Relaxed structures from a DFT study of these cases:
- an O vacancy with added F near the interface of SiO2 on GaN(1-100)
- an O vacancy near the interface of SiO2 on GaN(1-100)

They can include metastable forms and reference structures, such as a clean host or a free molecule. Learned potentials proposed many of the starting structures, and made any amorphous part.

A periodic cell (FGa80H4N80O70Si35, net moment 1 μB), relaxed in r2SCAN:
270
Lattice="12.7344 0 0 0 10.3688 0 -0.7418 0.9081 25.2844" pbc="T T T"
N 10.897 4.666 0.4
Ga 10.913 2.694 0.577
N 4.57 4.81 0.608
Ga 10.938 7.898 0.628
Ga 1.396 8.01 0.608
N 10.862 9.853 0.622
N 1.472 9.999 0.593
Ga 1.409 2.762 0.674
N 7.713 4.576 0.672
N 1.399 4.716 0.661
Ga 7.743 7.993 0.675
Ga 4.596 2.854 0.794
Ga 4.554 8.032 0.794
N 4.626 9.987 0.816
Ga 7.738 2.668 0.935
N 7.704 9.966 0.884
Ga 12.526 0.206 1.484
Ga 9.338 5.332 1.526
Ga 12.484 5.391 1.462
N 12.517 2.157 1.565
Ga 6.173 5.399 1.631
Ga 2.971 5.451 1.587
N 9.346 7.282 1.611
N 12.548 7.344 1.581
Ga 9.357 0.179 1.705
Ga 2.992 0.254 1.685
N 9.413 2.124 1.713
N 2.986 2.205 1.678
N 6.166 7.344 1.672
N 2.926 7.393 1.67
Ga 6.154 0.239 1.825
N 6.117 2.179 1.824
N 12.51 4.76 3.343
Ga 12.517 2.797 3.406
N 9.352 4.749 3.405
N 2.976 4.786 3.43
Ga 12.534 7.981 3.417
N 12.533 9.946 3.365
Ga 2.972 2.831 3.498
Ga 9.379 2.796 3.509
N 6.157 4.779 3.479
Ga 9.357 7.944 3.452
Ga 2.947 8.001 3.498
Ga 6.165 7.974 3.513
N 9.358 9.903 3.512
N 2.972 9.958 3.495
Ga 6.155 2.829 3.598
N 6.155 9.924 3.601
Ga 1.356 5.407 4.337
Ga 10.949 5.395 4.339
Ga 1.358 0.227 4.365
Ga 7.777 0.205 4.443
Ga 10.969 0.2 4.371
N 1.362 2.184 4.377
N 7.782 2.166 4.441
N 10.967 2.158 4.406
Ga 4.553 5.421 4.395
Ga 7.773 5.399 4.38
N 7.769 7.344 4.413
N 10.961 7.345 4.384
N 1.359 7.359 4.41
N 4.546 7.367 4.42
Ga 4.547 0.227 4.451
N 4.543 2.182 4.454
Ga 1.369 2.82 6.216
Ga 10.948 2.812 6.232
N 1.369 4.776 6.194
N 4.564 4.781 6.237
N 7.767 4.769 6.227
N 10.944 4.769 6.197
Ga 1.375 8.002 6.247
Ga 10.961 7.99 6.228
N 10.958 9.945 6.216
N 1.374 9.958 6.209
Ga 4.559 2.827 6.27
Ga 7.773 2.814 6.265
Ga 4.553 8.002 6.263
Ga 7.765 7.992 6.251
N 7.765 9.944 6.269
N 4.552 9.953 6.27
N 2.957 2.185 7.149
Ga 2.957 5.421 7.141
N -0.209 2.179 7.158
N 6.169 2.183 7.164
N 9.363 2.177 7.181
Ga 6.17 5.413 7.151
Ga 9.363 5.404 7.151
Ga 12.523 5.412 7.151
N -0.194 7.364 7.205
N 2.958 7.374 7.202
N 6.155 7.364 7.166
N 9.372 7.356 7.155
Ga -0.201 10.591 7.152
Ga 2.955 10.598 7.159
Ga 6.158 10.593 7.158
Ga 9.37 10.589 7.15
Ga -0.216 2.828 8.985
Ga 2.969 2.833 8.971
Ga 6.174 2.832 8.994
Ga 9.35 2.821 9.021
N -0.215 4.785 9.003
N 2.961 4.791 8.98
N 6.174 4.785 8.996
N 9.36 4.772 8.998
Ga 6.151 8.007 9.004
Ga 9.378 8.003 8.986
N -0.198 9.957 8.987
N 2.964 9.966 8.991
N 6.151 9.957 8.984
N 9.36 9.958 8.983
Ga -0.174 8.008 9.058
Ga 2.963 8.02 9.058
N 1.379 2.179 9.867
N 4.574 2.186 9.876
N 10.941 2.191 9.945
Ga 4.566 5.437 9.889
Ga 7.775 5.395 9.94
Ga 1.377 5.454 9.923
N 7.772 7.348 9.861
Ga 1.385 10.581 9.932
Ga 4.559 10.594 9.909
Ga 7.748 10.612 9.873
Ga 10.95 10.598 9.904
N 7.748 2.199 9.955
Ga 10.931 5.402 9.964
N 4.558 7.389 9.982
N 10.959 7.356 9.956
N 1.407 7.399 10.085
Ga 1.393 2.881 11.644
Ga 7.784 8.019 11.648
Ga 4.566 2.852 11.678
N 1.376 4.846 11.743
N 4.566 4.812 11.702
N 10.951 9.941 11.716
N 4.54 9.971 11.733
N 7.734 9.967 11.672
Ga 7.723 2.824 11.818
Ga 10.949 2.843 11.784
N 7.789 4.764 11.798
N 10.905 4.791 11.826
Ga 4.589 8.034 11.842
Ga 10.962 7.989 11.78
N 1.391 9.945 11.756
Ga 1.421 8.027 12.02
N 2.963 2.25 12.54
N 9.348 2.135 12.65
N -0.148 2.154 12.612
N 6.26 7.326 12.616
Ga 9.335 10.571 12.597
N 6.104 2.141 12.74
Ga 2.998 5.45 12.69
Ga 6.159 5.368 12.672
N 9.325 7.391 12.661
Ga 6.15 10.55 12.663
Ga -0.204 10.557 12.676
Ga 2.963 10.633 12.72
Ga -0.209 5.366 12.769
Ga 9.329 5.403 12.851
N -0.228 7.323 12.926
N 3.118 7.428 13.112
H 9.37 2.414 13.634
Si 2.912 2.901 14.182
O 6.042 4.401 14.215
O 2.904 4.493 14.2
O 6.137 9.539 14.183
O 9.189 9.751 14.192
H 2.853 10.283 14.192
Si 0.047 2.751 14.254
O -0.227 4.328 14.273
Si 6.389 7.963 14.258
Si 9.224 8.157 14.262
O -0.265 9.637 14.25
Si 5.784 2.831 14.358
Si 12.142 8.098 14.516
O 9.283 4.907 14.625
O 1.528 2.333 14.797
O 4.286 2.377 14.837
Si 3.661 7.626 14.895
O 7.837 7.584 14.906
O 10.608 7.704 14.94
O 11.712 1.841 15.049
O 5.204 7.103 14.953
O 6.668 2.094 15.46
O 3.841 9.061 15.701
O 2.772 6.679 15.844
O 0.164 7.528 15.81
Si 9.288 4.556 16.202
O 10.306 3.35 16.521
Si 11.381 2.185 16.587
O 7.863 3.978 16.747
Si 7.316 2.465 16.886
O 8.394 1.284 16.977
O 9.725 5.718 17.235
O -0.002 2.745 17.265
Si 3.965 9.352 17.315
O 10.876 0.899 17.427
Si 0.057 7.77 17.416
Si 2.728 6.68 17.475
O 2.811 10.453 17.605
O 0.372 9.341 17.66
O 1.219 6.82 18.004
O 3.637 7.913 17.979
Si 9.416 0.919 18.144
O 3.349 5.389 18.145
O 6.432 2.332 18.225
O 11.444 7.363 18.179
O 5.303 9.784 18.166
Si 1.492 10.146 18.501
Si 10.184 6.441 18.597
Si 0.42 2.626 18.818
O 4.166 3.169 18.752
O 9.036 9.882 18.769
O 0.94 1.139 19.124
O 1.552 3.71 19.08
O 8.968 7.356 19.084
O 9.416 2.12 19.238
Si 3.051 4.218 19.195
Si 5.51 2.689 19.477
O 1.928 9.177 19.689
O 11.906 2.946 19.768
Si 8.603 8.731 19.802
Si 5.735 9.625 19.759
O 10.508 5.533 19.927
O 6.984 8.586 19.966
O 6.672 10.844 20.34
F 4.823 1.551 20.373
Si 10.551 2.328 20.378
O 6.277 3.61 20.557
O 4.422 9.305 20.662
O 3.306 4.561 20.754
O 3.11 7.104 20.794
Si 2.917 8.699 20.844
O 10.885 0.846 20.911
O 8.173 5.361 21.109
O 5.479 5.985 21.225
O 9.459 8.981 21.174
Si 9.763 5.029 21.292
O 9.986 3.423 21.424
Si 6.666 4.891 21.467
Si 3.869 5.877 21.479
O 12.073 8.934 21.763
Si 10.717 9.846 21.76
O 2.069 9.042 22.167
O 10.35 5.687 22.691
Si 0.585 9.228 22.794
O 6.67 4.67 23.085
O 3.472 5.797 23.06
O 0.324 10.819 23.11
O 10.519 10.379 23.27
O 2.638 0.855 23.829
O 8.219 11.026 23.81
O 8.271 6.547 23.915
O 5.435 11.056 23.877
Si 9.878 6.414 24.078
O 5.627 6.787 24.121
Si 6.891 5.808 24.217
O 0.533 8.376 24.164
Si 9.758 1 24.259
Si 1.103 1.248 24.25
O 10.117 2.563 24.345
Si 4.033 6.599 24.342
O 10.433 7.88 24.344
O 0.791 2.812 24.355
Si 6.869 1.16 24.524
Si 4.035 1.278 24.487
O 4.072 2.874 24.533
O 3.476 8.08 24.509
H 7.058 8.693 24.453
O 6.962 2.737 24.64
H 0.687 5.969 24.981

A periodic cell (FGa80H4N80O70Si35, charge +1), relaxed in r2SCAN:
270
Lattice="12.7344 0 0 0 10.3688 0 -0.7418 0.9081 25.2844" pbc="T T T"
N 10.887 4.712 0.419
Ga 10.896 2.742 0.592
N 4.565 4.859 0.606
Ga 10.928 7.949 0.644
Ga 1.375 8.05 0.627
N 10.834 9.902 0.647
N 1.445 10.037 0.619
Ga 1.39 2.804 0.679
N 7.705 4.628 0.694
N 1.385 4.758 0.666
Ga 7.725 8.04 0.726
Ga 4.575 2.9 0.785
Ga 4.527 8.08 0.805
N 4.595 10.029 0.834
Ga 7.72 2.719 0.938
N 7.675 9.999 0.908
Ga 12.504 0.248 1.498
Ga 9.332 5.371 1.536
Ga 12.473 5.433 1.469
N 12.498 2.198 1.576
Ga 6.157 5.436 1.638
Ga 2.961 5.489 1.583
N 9.332 7.323 1.624
N 12.53 7.384 1.603
Ga 9.333 0.226 1.72
Ga 2.965 0.298 1.697
N 2.969 2.248 1.683
N 9.389 2.167 1.722
N 2.909 7.429 1.682
N 6.146 7.384 1.682
Ga 6.121 0.286 1.834
N 6.095 2.223 1.826
Ga 12.505 2.835 3.413
N 2.968 4.823 3.431
N 9.344 4.788 3.416
N 12.501 4.796 3.351
Ga 12.523 8.019 3.43
N 12.519 9.983 3.381
Ga 9.366 2.836 3.517
Ga 2.959 2.87 3.499
N 6.146 4.816 3.487
Ga 2.932 8.037 3.506
Ga 6.149 8.016 3.526
Ga 9.346 7.986 3.469
N 9.342 9.941 3.526
N 2.958 9.994 3.507
Ga 6.142 2.869 3.602
N 6.139 9.963 3.612
Ga 1.348 5.44 4.336
Ga 10.943 5.429 4.343
Ga 7.763 0.244 4.45
Ga 10.957 0.237 4.379
Ga 1.344 0.262 4.373
N 1.351 2.217 4.38
N 7.766 2.2 4.443
N 10.954 2.192 4.409
Ga 7.764 5.434 4.383
Ga 4.542 5.454 4.395
N 1.349 7.391 4.418
N 4.535 7.4 4.425
N 7.756 7.379 4.416
N 10.948 7.379 4.39
Ga 4.53 0.263 4.457
N 4.531 2.215 4.456
Ga 1.363 2.849 6.217
Ga 10.942 2.842 6.235
N 1.367 4.803 6.192
N 4.561 4.808 6.236
N 7.763 4.797 6.227
N 10.94 4.796 6.199
Ga 10.955 8.019 6.234
N 1.369 9.984 6.218
N 10.952 9.973 6.224
Ga 7.769 2.845 6.268
Ga 4.555 2.856 6.273
Ga 1.371 8.029 6.252
Ga 4.548 8.029 6.269
Ga 7.759 8.021 6.258
N 4.547 9.979 6.277
N 7.759 9.972 6.275
N 2.953 2.206 7.144
Ga 2.954 5.443 7.136
Ga 6.167 5.438 7.149
Ga 12.521 5.436 7.146
N 6.164 2.206 7.161
N 9.358 2.202 7.178
N 12.521 2.201 7.155
Ga 9.36 5.43 7.151
N -0.199 7.388 7.202
N 2.955 7.396 7.2
N 6.15 7.388 7.165
N 9.365 7.382 7.152
Ga -0.205 10.617 7.158
Ga 2.947 10.623 7.161
Ga 6.153 10.62 7.16
Ga 9.366 10.617 7.155
Ga -0.216 2.846 8.982
Ga 2.972 2.849 8.968
Ga 6.178 2.85 8.993
Ga 9.352 2.842 9.02
N -0.21 4.801 8.99
N 2.967 4.804 8.97
N 6.179 4.8 8.989
N 9.362 4.791 8.992
Ga 6.153 8.021 9.008
Ga 9.379 8.022 8.985
N -0.193 9.972 8.993
N 2.967 9.977 8.994
N 6.155 9.971 8.984
N 9.364 9.978 8.985
Ga -0.172 8.023 9.057
Ga 2.966 8.031 9.059
N 1.382 2.184 9.855
N 4.576 2.193 9.862
N 7.752 2.215 9.948
N 10.943 2.206 9.938
Ga 4.571 5.446 9.881
Ga 7.779 5.41 9.936
Ga 1.382 5.464 9.907
N 7.774 7.363 9.855
N 10.96 7.372 9.943
Ga 1.388 10.594 9.934
Ga 4.562 10.606 9.903
Ga 7.752 10.63 9.873
Ga 10.954 10.617 9.91
Ga 10.938 5.418 9.95
N 4.561 7.396 9.978
N 1.411 7.409 10.075
Ga 1.398 2.878 11.635
Ga 7.792 8.03 11.646
Ga 4.577 2.851 11.668
N 1.385 4.838 11.715
N 4.58 4.807 11.685
N 4.553 9.958 11.724
N 7.743 9.976 11.667
N 10.965 9.957 11.722
Ga 7.732 2.836 11.815
Ga 10.956 2.854 11.779
N 7.8 4.776 11.791
N 10.921 4.799 11.8
Ga 10.969 8.007 11.767
N 1.407 9.94 11.766
Ga 4.594 8.02 11.851
Ga 1.431 8.015 12.019
N 2.972 2.22 12.515
N 9.355 2.149 12.642
N -0.143 2.152 12.602
N 6.27 7.327 12.607
N 9.338 7.418 12.648
Ga 9.343 10.586 12.595
N 6.111 2.134 12.715
Ga -0.197 5.377 12.741
Ga 3.003 5.428 12.665
Ga 6.167 5.369 12.67
Ga 6.163 10.546 12.663
Ga -0.193 10.554 12.698
Ga 2.985 10.622 12.697
Ga 9.354 5.436 12.816
N -0.229 7.328 12.885
N 3.121 7.389 13.109
H 9.381 2.425 13.627
Si 0.07 2.772 14.233
Si 2.924 2.864 14.164
O -0.146 4.354 14.242
O 2.919 4.448 14.154
O 6.037 4.379 14.193
O 6.105 9.531 14.176
O 9.179 9.774 14.187
H 2.953 10.229 14.187
Si 5.791 2.808 14.341
Si 6.394 7.961 14.256
Si 9.237 8.178 14.259
O -0.195 9.609 14.263
Si 12.171 8.067 14.499
O 9.436 5.002 14.583
O 1.537 2.291 14.767
O 4.295 2.337 14.814
O 5.232 7.067 14.938
Si 3.664 7.508 14.91
O 7.849 7.597 14.891
O 10.628 7.749 14.935
O 11.69 1.951 15.052
O 6.683 2.06 15.425
O 0.197 7.331 15.706
O 3.762 8.927 15.743
O 2.857 6.46 15.819
Si 9.34 4.67 16.159
O 7.921 4.003 16.509
Si 11.449 2.351 16.599
O 10.454 3.588 16.602
Si 7.309 2.56 16.829
O 8.33 1.354 17.086
O 9.511 5.849 17.244
O 0.116 2.78 17.27
Si 0.081 7.521 17.328
O 10.891 1.077 17.397
Si 2.784 6.375 17.45
Si 3.869 9.146 17.39
O 0.276 9.119 17.522
O 2.664 10.201 17.636
O 1.245 6.555 17.902
O 3.632 7.649 17.986
O 6.355 2.764 18.094
O 3.378 5.012 18.067
O 11.481 7.154 18.121
Si 9.464 1.024 18.151
O 5.147 9.687 18.24
Si 1.303 9.922 18.465
Si 10.118 6.455 18.609
O 9.313 9.924 18.717
Si 0.442 2.487 18.831
O 0.717 0.916 19.05
O 1.69 3.363 19.237
O 8.995 7.448 19.175
O 9.412 2.174 19.297
Si 3.123 4.028 19.342
O 4.218 2.869 19.439
Si 5.784 2.525 19.583
O 11.929 2.938 19.738
O 1.621 8.885 19.654
Si 8.623 8.894 19.737
O 7.023 9.021 19.653
O 10.457 5.524 19.917
Si 5.565 9.841 19.944
O 6.029 1.027 20.065
O 3.89 9.894 20.344
Si 10.581 2.378 20.408
O 6.469 3.468 20.72
O 3.123 4.842 20.728
Si 2.749 8.837 20.803
O 3.448 7.406 20.91
O 10.902 0.91 20.971
O 8.195 5.385 21.19
O 5.518 5.874 21.186
O 9.34 9.137 21.192
Si 9.779 5.061 21.324
O 10.056 3.468 21.477
Si 6.715 4.834 21.527
Si 3.925 6.001 21.474
F 5.75 9.276 21.5
O 11.956 8.949 21.813
Si 10.641 9.914 21.786
O 1.924 9.107 22.147
O 10.368 5.746 22.716
Si 0.471 9.262 22.825
O 3.515 5.864 23.055
O 6.674 4.718 23.16
O 0.24 10.853 23.16
O 10.463 10.418 23.308
O 2.591 0.873 23.845
O 8.175 11.063 23.837
O 5.393 11.078 23.904
O 8.273 6.629 23.95
Si 9.88 6.468 24.092
Si 6.893 5.885 24.243
O 5.639 6.881 24.156
O 0.486 8.403 24.193
Si 9.714 1.05 24.284
Si 1.061 1.28 24.267
Si 4.039 6.667 24.34
O 10.065 2.613 24.366
O 0.762 2.846 24.37
O 10.439 7.929 24.374
Si 6.821 1.191 24.541
Si 3.99 1.306 24.494
O 4.027 2.902 24.534
O 3.453 8.137 24.52
H 7.073 8.746 24.485
O 6.906 2.765 24.661
H 0.67 6.01 24.985

A periodic cell (FGa80H4N80O70Si35, charge +1), relaxed in r2SCAN:
270
Lattice="12.7344 0 0 0 10.3688 0 -0.7418 0.9081 25.2844" pbc="T T T"
N 10.889 4.724 0.431
Ga 10.919 2.755 0.594
N 4.586 4.881 0.646
Ga 10.947 7.955 0.621
Ga 1.402 8.061 0.607
N 10.867 9.91 0.634
N 1.479 10.048 0.591
Ga 1.412 2.813 0.665
N 7.707 4.683 0.732
N 1.403 4.769 0.664
Ga 7.74 8.069 0.713
Ga 4.599 2.924 0.804
Ga 4.547 8.099 0.812
N 4.636 10.05 0.821
N 7.714 10.051 0.868
Ga 7.744 2.774 0.984
Ga 12.536 0.258 1.484
Ga 12.487 5.442 1.466
N 12.525 2.208 1.57
Ga 9.349 5.405 1.554
Ga 2.966 5.506 1.601
N 9.349 7.354 1.616
N 12.551 7.395 1.579
Ga 9.369 0.244 1.71
Ga 2.993 0.31 1.685
N 9.417 2.189 1.733
N 2.99 2.261 1.677
Ga 6.166 5.476 1.678
N 2.927 7.447 1.682
N 6.166 7.421 1.692
Ga 6.16 0.305 1.827
N 6.124 2.244 1.832
N 12.511 4.809 3.348
Ga 12.522 2.846 3.407
N 2.975 4.835 3.439
N 9.355 4.806 3.425
Ga 12.536 8.03 3.416
N 12.537 9.993 3.367
Ga 2.969 2.88 3.498
Ga 9.385 2.855 3.53
N 6.157 4.834 3.509
Ga 6.162 8.038 3.537
Ga 9.359 8.004 3.466
Ga 2.943 8.052 3.507
N 2.974 10.009 3.495
N 9.358 9.959 3.516
Ga 6.154 2.884 3.614
N 6.16 9.984 3.603
Ga 10.957 5.444 4.349
Ga 1.354 5.452 4.342
Ga 10.975 0.246 4.374
Ga 1.358 0.272 4.367
Ga 7.782 0.259 4.45
N 1.363 2.227 4.377
N 7.784 2.216 4.445
N 10.974 2.202 4.408
Ga 4.547 5.47 4.409
Ga 7.777 5.451 4.398
N 1.356 7.403 4.413
N 4.545 7.415 4.428
N 7.771 7.396 4.418
N 10.962 7.393 4.385
Ga 4.545 0.275 4.453
N 4.542 2.228 4.453
Ga 1.364 2.857 6.215
Ga 10.95 2.851 6.237
N 1.366 4.812 6.194
N 4.563 4.817 6.244
N 7.77 4.807 6.236
N 10.944 4.806 6.201
Ga 10.961 8.028 6.234
N 1.37 9.993 6.211
N 10.958 9.982 6.218
Ga 4.556 2.864 6.271
Ga 7.776 2.855 6.272
Ga 1.37 8.037 6.251
Ga 4.549 8.039 6.272
Ga 7.767 8.032 6.263
N 4.551 9.989 6.271
N 7.767 9.982 6.272
N 2.952 2.212 7.136
Ga 2.952 5.452 7.139
Ga 2.949 0.26 7.156
Ga 6.157 0.259 7.156
N -0.209 2.209 7.157
N 6.168 2.213 7.152
N 9.367 2.209 7.176
Ga 6.172 5.446 7.154
Ga 9.367 5.44 7.16
Ga 12.522 5.445 7.155
N -0.198 7.396 7.208
N 2.953 7.404 7.2
N 6.155 7.396 7.164
N 9.373 7.391 7.158
Ga -0.202 10.623 7.159
Ga 9.373 10.623 7.156
Ga 9.356 2.847 9.018
Ga -0.222 2.852 8.987
Ga 2.959 2.854 8.957
Ga 6.175 2.854 8.983
N -0.219 4.807 9
N 2.957 4.81 8.971
N 6.18 4.805 8.991
N 9.364 4.796 9
Ga 6.15 8.026 9.007
Ga 9.378 8.027 8.996
N -0.204 9.978 8.995
N 2.953 9.982 8.989
N 6.151 9.976 8.978
N 9.362 9.982 8.985
Ga -0.183 8.027 9.066
Ga 2.954 8.036 9.059
N 4.565 2.193 9.835
N 1.376 2.189 9.857
N 7.752 2.216 9.929
N 10.94 2.211 9.947
Ga 7.78 5.415 9.942
Ga 1.375 5.468 9.914
Ga 4.566 5.451 9.872
N 7.769 7.367 9.86
Ga 1.378 10.597 9.935
Ga 4.554 10.608 9.889
Ga 7.748 10.63 9.871
Ga 10.947 10.62 9.92
Ga 10.932 5.423 9.973
N 4.553 7.399 9.968
N 10.955 7.377 9.968
N 1.399 7.413 10.084
Ga 1.385 2.882 11.638
Ga 4.556 2.856 11.632
N 1.37 4.842 11.723
N 4.57 4.808 11.674
Ga 7.775 8.023 11.654
N 4.53 9.954 11.71
N 7.73 9.97 11.664
N 10.946 9.958 11.734
Ga 7.729 2.838 11.786
Ga 10.948 2.858 11.791
N 7.801 4.778 11.798
N 10.911 4.805 11.829
Ga 4.573 8.016 11.836
Ga 10.952 8.006 11.8
N 1.38 9.941 11.771
Ga 1.404 8.016 12.029
N 2.967 2.225 12.508
N 6.09 2.132 12.631
N 9.339 2.15 12.637
N -0.146 2.162 12.608
N 6.241 7.322 12.608
Ga 6.144 10.54 12.643
Ga 9.322 10.587 12.604
Ga 2.992 5.413 12.656
Ga 6.158 5.364 12.661
N 9.313 7.409 12.671
Ga -0.214 10.564 12.707
Ga 2.97 10.629 12.677
Ga -0.205 5.39 12.764
Ga 9.342 5.423 12.866
N -0.244 7.341 12.946
N 3.087 7.377 13.081
H 9.344 2.431 13.62
Si 0.068 2.78 14.241
Si 2.949 2.852 14.165
O 2.974 4.439 14.157
O 6.061 4.362 14.181
O 6.058 9.53 14.164
O 9.136 9.774 14.195
H 2.916 10.261 14.172
Si 5.822 2.783 14.255
O -0.114 4.368 14.26
Si 6.342 7.959 14.257
Si 9.191 8.179 14.274
O -0.252 9.643 14.286
O 9.421 4.971 14.643
Si 12.124 8.105 14.56
O 1.545 2.304 14.768
O 4.343 2.309 14.785
O 5.166 7.073 14.936
Si 3.591 7.494 14.862
O 7.797 7.599 14.897
O 11.633 1.98 15.01
O 10.577 7.751 14.959
O 6.86 2 15.187
O 3.649 8.943 15.64
O 2.741 6.484 15.784
O 0.112 7.482 15.85
Si 9.413 4.622 16.227
Si 11.381 2.285 16.58
O 8.125 3.733 16.596
Si 7.2 2.446 16.704
O 10.706 3.736 16.663
O 10.511 1.094 17.199
O 0.103 2.314 17.26
O 9.388 5.82 17.315
Si 3.838 9.158 17.268
O 7.902 1.166 17.36
Si 2.707 6.422 17.421
Si -0.018 7.564 17.481
O 5.888 2.798 17.561
O 2.663 10.208 17.638
O 0.228 9.126 17.849
O 3.623 7.673 17.894
O 1.19 6.59 17.954
O 5.215 9.662 17.97
O 3.325 5.082 18.06
Si 9.249 0.974 18.195
O 11.364 7.128 18.227
Si 1.417 9.885 18.626
Si 9.972 6.431 18.695
Si 0.446 2.351 18.837
O 9.246 9.88 18.813
O 1.544 3.463 19.077
Si 5.635 2.671 19.158
O 0.921 0.883 19.311
O 9.349 2.121 19.339
Si 2.979 4.09 19.296
O 8.83 7.425 19.265
O 4.056 2.908 19.393
Si 5.626 9.985 19.539
O 11.879 2.831 19.631
O 5.993 1.179 19.658
O 1.962 8.836 19.713
O 6.487 3.794 19.934
Si 8.564 8.884 19.875
O 10.273 5.463 19.985
O 6.96 9.157 20
Si 10.582 2.275 20.389
O 4.339 9.705 20.516
O 2.917 4.859 20.72
O 10.944 0.8 20.905
Si 3.058 8.765 20.888
O 3.723 7.31 21.064
O 9.408 9.055 21.275
Si 9.736 4.896 21.418
O 10.189 3.341 21.526
O 8.132 4.969 21.48
O 5.391 5.304 21.461
Si 6.676 4.237 21.564
Si 3.855 5.811 21.596
O 12.084 8.925 21.806
Si 10.733 9.849 21.802
F 6.668 2.698 22.044
O 2.116 9.09 22.162
O 10.368 5.666 22.751
Si 0.627 9.253 22.789
O 0.36 10.845 23.1
O 3.394 5.788 23.165
O 10.566 10.434 23.305
O 6.468 4.635 23.357
O 2.658 0.927 23.832
O 8.242 11.079 23.806
O 8.26 6.573 23.916
O 5.457 11.143 23.882
Si 9.871 6.442 24.09
O 5.614 6.885 24.096
Si 1.113 1.294 24.241
O 0.581 8.409 24.17
Si 9.782 1.059 24.266
Si 6.87 5.893 24.276
O 10.418 7.917 24.347
O 10.123 2.623 24.369
O 0.793 2.856 24.353
Si 4.02 6.653 24.372
Si 6.895 1.244 24.494
Si 4.05 1.346 24.495
O 3.481 8.143 24.527
H 7.026 8.725 24.481
O 4.111 2.94 24.552
O 7.074 2.829 24.686
H 0.694 6.028 24.985
